Simulation summary

RuIrO<sub>4</sub> in Cmmm, 1 + 1 superlattice / r2SCAN meta-GGA / average volume per atom: 11 Å3/atom
ZrWS3Te in P3m1 / optB88-vdW (remark: without LO-TO splitting) / highest Γ-point phonon frequency: 359 cm-1
Sc2ZrIn in P4/mmm, -2% biaxial strain in the (001) plane / DFT-LDA / average DOS within approximately ±0.2 eV of the Fermi level: 1.010 states/eV per atom / average electron speed at the Fermi level: 2.507 10⁵ m/s / mean in-plane normal stress in the tension-positive convention: -1.413 GPa
ordered Mg<sub>0.25</sub>Cd<sub>0.75</sub>S<sub>0.5</sub>Se<sub>0.5</sub> in Fmm2 / r2SCAN+D3(BJ) / hole effective mass (harmonic mean over directions): 0.416 m_e
Zr<sub>3</sub>SiS in Cmcm / MACE-MPA-0 (machine-learned potential) (remark: without LO-TO splitting) / highest Γ-point phonon frequency: 399 cm-1
AlGa<sub>2</sub>NP<sub>2</sub> in I-4m2, -1.5% uniaxial strain along [001] / DFT (PBEsol) (remark: without LO-TO splitting) / highest Γ-point phonon frequency: 511 cm-1
CoIrRuNb in Pmmm / PBEsol+SOC / average DOS within approximately ±0.2 eV of the Fermi level: 0.872 states/eV per atom / average electron speed at the Fermi level: 3.909 10⁵ m/s
LaAu2GeSi in I4mm / HSE06 hybrid DFT / bulk modulus B<sub>0</sub>: 108 GPa
SnIr<sub>2</sub>Y in I4/mmm / HSE06 hybrid DFT / stiffness matrix element C13: 126.3 GPa / stiffness matrix element C33: 288.8 GPa / stiffness matrix element C44: 85.07 GPa / isotropic Poisson ratio (VRH): 0.294 / longitudinal wave velocity of the polycrystalline aggregate: 4.612 km s⁻¹ / v<sub>t</sub> (polycrystal): 2.492 km s⁻¹
TlScCdF6 in P312 / mBEEF / computed min. direct gap: 4.907 eV
InAgTe<sub>2</sub> in C2 / r2SCAN meta-GGA / a: 6.430 Å / cell parameter along the b axis: 6.425 Å / c-axis lattice parameter: 6.595 Å / mass density: 5.826 g/cc / average nearest-neighbor distance ⟨d<sub>NN</sub>⟩: 2.796 Å / mean In–neighbor distance (4 nearest neighbors): 2.831 Å; vs lab value: InAgTe2 (chalcopyrite, I-42d): density = 6.12 g/cm³ (X-ray)
Fe<sub>2</sub>LiIO<sub>6</sub> in R3 / r2SCAN+rVV10 / average volume per atom: 11 Å3/atom
Al<sub>2</sub>Mo<sub>3</sub>V<sub>3</sub>C<sub>4</sub> in P3m1 / DFT (PBEsol) (remark: without LO-TO splitting) / highest Γ-point phonon frequency: 710 cm-1
Pd<sub>2</sub>LaMg in R-3m / r2SCAN meta-GGA / formation enthalpy: -0.8 eV/atom
Zn<sub>7</sub>Hf in Fm-3m / r2SCAN+SOC / average volume per atom: 16 Å3/atom
CdSiF<sub>6</sub> in R-3 / HSE03 / computed min. direct gap: 7.319 eV / hole effective mass (harmonic mean over directions): 3.264 m_e / G<sub>H</sub>: 20.54 GPa / VRH Young's modulus: 45.23 GPa / stiffness matrix element C11: 41.65 GPa / stiffness matrix element C12: -8.77 GPa